DFT results

| Formula | Space group | Case | Method | Remark | Result |
|---|---|---|---|---|---|
| oxygen atom at a regular site near the amorphous HfO$_2$/amorphous In$_3$GaZn$_2$O$_8$ interface | - | 4.0 Å into the amorphous In3GaZn2O8 from interface 1, total charge +1, reaction: O-H → H on another O, sought towards the channel's middle | r2SCAN | one path at one site in one model; the products have a lower arrangement; only H's modes are counted, with one too many at the saddle; not checked against measurements | vibrational zero-point term in the forward activation barrier for ¹H -0.069 eV; ZPE correction to the forward barrier (D) -0.049 eV; ΔE$_{ZPE}$,rev (H) -0.073 eV; zero-point correction to the reverse barrier with deuterium -0.051 eV; ΔZPE of reaction for H 0.003 eV; zero-point vibrational energy (ZPVE) correction to the energy of reaction, deuterium case 0.002 eV |
| anation of [Ru(H$_2$O)$_6$]³⁺ by C$_6$H$_5$O⁻ in aqueous medium to yield [Ru(C$_6$H$_5$O)(H$_2$O)$_5$]²⁺ and H$_2$O | - | ligand, in any protonation state: phenolate | ωB97M-V/SMD//B3LYP-D4 with 12 explicit outer waters | this method missed its lab check; the method's mean absolute error on like measurements is 1.8 log units | binding constant expressed as log10 K at 25 °C 10.6; standard reaction free energy ΔG° at 25 °C -60.4 kJ/mol |
| elementary step cyclo[C(CH$_2$CH$_3$)CH$_2$CH$_2$CH$_2$CH$_2$]* → cyclo[C(CH$_2$CH$_3$)CH$_2$CH$_2$CH$_2$CH]* + H* on the Ru(10$\bar{1}$1) surface | - | - | harmonic transition-state theory on optB88-vdW//rev-vdW-DF2 | the same calculation in rev-vdW-DF2 missed its lab check on barriers | log10 of the forward rate constant in s⁻¹ at 200 °C 12.9; log10 of the forward rate constant in s⁻¹ at 300 °C 12.9; log10 of the forward rate constant in s⁻¹ at 400 °C 12.9; log10 of the reverse reaction rate per site in s⁻¹ at unit coverages and 300 °C 6.2 |
| dissociation of adsorbed CH$_2$CHCHCH$_2$ into adsorbed CH$_2$CHCCH$_2$ and H on Ir(111) | - | - | r2SCAN+rVV10//rev-vdW-DF2 | the same calculation in rev-vdW-DF2 missed its lab check | energy barrier for the surface reaction from the adsorbed initial state 0.21 eV; saddle-point energy with respect to the gaseous reactant -2.62 eV |
| amorphous InGaZnO$_4$ (a-InGaZnO$_4$) | - | O atom (bonded to 2 In, 1 Ga and 1 Zn; 3.99 Å from the defect) at an O vacancy holding one H (charge +1; as H on metal; the missing O was bonded to 2 Ga and 1 Zn; nearest metals Zn at 2.2 Å, Ga at 2.2 Å, Ga at 2.4 Å, Zn at 2.8 Å and Ga at 3.2 Å) | HSE06 on r2SCAN geometries | such values missed their lab check; a learned potential made the glass | NQCC C_Q for ¹⁷O 2.52 MHz |
| α-cristobalite SiO$_2$(101) surface with 4.9 single silanol groups per nm² | - | band of the Si-O stretch of OH bonded to Si (mixed with the bend of OH bonded to Si; motion of the slab's own bonds; 4 modes per cell) at the reacting site before the step O-H* + Hf(MeCp)2Me(OMe) → O-Hf(MeCp)2(OMe)* + CH4, computational cell 1.6 nm² in area | PBEsol | not checked against measurements; rough, from few k-points | IR intensity per cell summed over both in-plane directions 610 km/mol |
| AuAl | P2$_1$/m | vacancy-mediated Al self-diffusion jump, initial site Al 2e (first neighbor Au, 2.61 Å), final site equivalent by symmetry, jump distance 2.99 Å, fractional Δx = 0.16, Δy = -0.5, Δz = 0.36, lattice angle β = 92° | RPBE + a wind-force scattering model | the same calculation in r2SCAN missed its lab check | electron-wind coefficient K = Z*$_{wind}$ ρ for current along the jump (negative for a push along the electron flow) -68 micro-ohm cm |
| β-Si3N4 | P63/m | Ge on Si's site next to a vacancy of N, on the N site with 3 Si neighbours at a mean 1.73 Å, net spin 0 μB at charge +1 and 1 μB at charge 0, in a metastable form at charge +1 | r2SCAN | such barriers missed their lab check, and real ones can be far lower | E$_b$ (Marcus), electron capture, q = +1 1.16 eV; classical hole-capture energy barrier from the crossing of the configuration-coordinate curves, initial charge 0 0.32 eV; Marcus hole-capture barrier, q = 0 0.25 eV |
| gaseous AlClBr | - | name: bromochloroaluminium | binary-encounter-Bethe (BEB) theory on Hartree-Fock orbitals with an ωB97M-V threshold | not checked against measurements | peak electron-impact total ionization cross section (TICS) 10.1 Å²; E(σ$_{max}$) for electron-impact ionization 61 eV |
| a free-standing (100) film of 6 cation layers cut from monoclinic (P21/c) ZrO2 | - | in-plane lattice relaxed, with areas as cut, bare | one-shot HSE06 on r2SCAN+rVV10 orbitals and geometries | not checked against measurements; the k-mesh can miss a band edge | electron affinity measured from the bulk E$_C$ to the mean of the two surface vacuum levels 3.21 eV |
| L12 Al3Lu(111) under a thin melt-quenched Al2O3 layer | - | layer of 50 atoms per nm², mean of 2 samples, 120 Å² surface cell | LAK + Boltzmann transport | the same calculation in r2SCAN missed its lab check on pure metals; a learned potential made the layer | surface diffuseness 1 − p (0 = fully specular) 0.883; one surface's contribution to (ρ − ρ$_0$)d in a thick film 19.51 μΩ cm nm |
| elementary step CH$_2$C* → CH$_2$* + C* on CoAl(110) with mixed Al/Co termination | - | - | harmonic transition-state theory on optB88-vdW//rev-vdW-DF2 | the same calculation in rev-vdW-DF2 missed its lab check on barriers | log10 of the forward rate constant in s⁻¹ at 200 °C -7.5; log10 of the forward rate constant in s⁻¹ at 300 °C -4.0; log10 of the forward rate constant in s⁻¹ at 400 °C -1.4 |
| a 6-atom Sn cluster on Si(111), with one H on each top Si atom | - | lowest form found, unreacted with the surface | HSE06+D3(BJ)//r2SCAN+rVV10 | the same calculation in r2SCAN+rVV10 missed its lab check | binding energy per atom relative to isolated adatoms (positive = bound) 1.85 eV; per-atom atomisation energy of the adsorbed cluster into gas-phase atoms, leaving the clean slab 2.78 eV |
| 4-atom Ni cluster on the W(110) surface | - | lowest-energy structure found, unreacted with the surface | RPBE | the same calculation in r2SCAN+rVV10 missed its lab check | binding energy per atom relative to isolated adatoms (positive = bound) 0.16 eV; binding energy of one atom to the rest of the adsorbed cluster, relative to an isolated adatom (positive if bound) 0.24 eV; excess energy per atom relative to the bulk metal -0.34 eV; per-atom atomisation energy of the adsorbed cluster into gas-phase atoms, leaving the clean slab 4.47 eV; dissociation energy into adsorbed 2-atom and 2-atom clusters 0.31 eV |
| surface reaction Si$_2$H$_6$* + I* ⟶ SiH$_3$SiH$_2$* + HI* on the Cu(111) slab | - | - | r2SCAN+rVV10//rev-vdW-DF2 | the same calculation in rev-vdW-DF2 missed its lab check; an adsorbate has partly split; close to its periodic image, so may depend on the cell's size; only an estimate, as no saddle converged | E$_a$ relative to separately adsorbed reactants 1.76 eV |
| one W atom on free-standing monolayer 1H-MoTe2 with two Te vacancies, one in each face and as close as they can be | - | - | r2SCAN+rVV10 | this method missed its lab check; the top is a crossing of two electronic states | transition-state energy for penetration relative to the free atom -5.11 eV; energy at the through-sheet saddle point with respect to bulk tungsten 3.24 eV; E$_{TS}$ for penetration vs. adatom on the pristine sheet -3.47 eV |
| Zr3Pd4 | R-3 | r2SCAN structure | LAK + Boltzmann transport with a constant relaxation time | the same calculation in r2SCAN missed its lab check on Hall coefficients for a constant mean free path; a component's sign depends on the scattering that is assumed | ordinary low-field Hall coefficient R$_H$ for B ∥ a at 295 K (negative for electrons) 2.72 ×10⁻¹⁰ m³/C; R$_H$ (ordinary, B → 0, B ∥ c, T = 295 K, negative if electron-like) -1.92 ×10⁻¹⁰ m³/C; orientation-averaged normal Hall coefficient at 295 K (low field, negative for n-type conduction) 1.18 ×10⁻¹⁰ m³/C |
| polar orthorhombic (Pca21) ZrO2 with Ce on 6.25% of the cation sites | - | (001) film at -1% biaxial strain, one quasi-random Zr30Ce2O64 cell, uniform polarization reversal with oxygen crossing the cation planes, through Pbcm | LDA | the same calculation in r2SCAN+rVV10 missed its lab check; real films switch at far lower fields | intrinsic coercive field for forward switching, from the steepest slope of the energy path 16.3 MV/cm; E$_c$,int from the path's maximum slope, backward direction 17.1 MV/cm |
| amorphous HfO2 with 6.7 OH per nm² | - | C atom (bonded to 2 H and 2 C; one of 2 alike) of intact adsorbed trimethyl(pyrrolidino)silane, coverage 0.84 per nm² | r2SCAN on r2SCAN+rVV10 geometries | one small patch, and a learned potential made the glass | ground-state QTAIM charge of C 0.06 e; final-state partial charge on C from Bader analysis, including the charge of the core hole -1.07 e; Bader electron gain ΔN of the adsorbate in response to core ionization (overestimates the transferred charge) 0.10 |
| SiC | F-43m | slip by 1/2[1-10] on (111), in the shuffle set, under 3% compressive strain along the plane's normal, counting the work against that constant stress | HSE06 on r2SCAN geometries | not checked against measurements | unstable SFE with out-of-plane relaxation only 4357 mJ/m² |
| H$_3$PO$_4$-assisted hydrolysis of the Si–O bond in the silicon oxynitride cluster model Si(OSiH$_3$)$_2$(NH$_2$)-OSiH$_3$ in aqueous solution | - | microsolvated by 3 extra waters, 1 mol/L etchant, associative route | ωB97M-V/C-PCM//B3LYP-D4 | this method missed its lab check | free energy of the product complex with respect to the isolated reactants at 25 °C 18.8 kJ/mol |
| gas-phase protolysis IrCp(CO)2 + HCl → IrCl(CO)2 + CpH | - | - | PBE0-D3(BJ)//ωB97X-D3(BJ) | the same calculation in ωB97M-V missed its lab check on transition metals' reaction enthalpies | molar reaction enthalpy Δ$_r$H at T = 298 K 96.7 kJ/mol |
| zinc-blende SiGe | F-43m | interstitial Si, an ordered alloy, net spin 1 μB at charge +1 and 0 μB at charge 0 | HSE06 + one-dimensional multiphonon theory | one charge is never the lowest (negative U); one vibration describes it poorly; such values missed their lab check badly, and real capture can be far faster | direct multiphonon hole capture cross-section at 300 K, charge state 0 3.5e-15 cm²; direct multiphonon hole capture cross-section at 150 K, charge state 0 1.3e-15 cm²; direct multiphonon hole capture cross-section at 450 K, charge state 0 4.2e-15 cm²; nonradiative hole capture coefficient at 300 K, direct multiphonon emission, for a centre initially in charge state 0 6e-08 cm³/s; E$_a$ of the hole-capture cross-section σ$_p$(T) around 300 K (initial charge state q = 0) 0.02 eV |
| decomposition of TiCl$_2$* into TiCl* and Cl* over Si/Ti-terminated TiSi$_2$(131) in the C54 phase (lattice constants ordered a < b < c) | - | - | optB88-vdW//rev-vdW-DF2 | the same calculation in rev-vdW-DF2 missed its lab check; the saddle has no imaginary mode on a rigid slab | energy barrier for the surface reaction from the adsorbed initial state 1.16 eV |